According to PET-OMAD-S (machine-learned potential), PtPdSi2 in Pmc21 has a lowest optical phonon at the zone centre (negative if imaginary) of 49.40 cm⁻¹.
According to PET-MAD-S 1.6 (machine-learned potential), a (110)-oriented surface of Cs2ScInF6 in Fm-3m, cubic (10.0 Å slab) has a surface energy of 0.2 J/m2.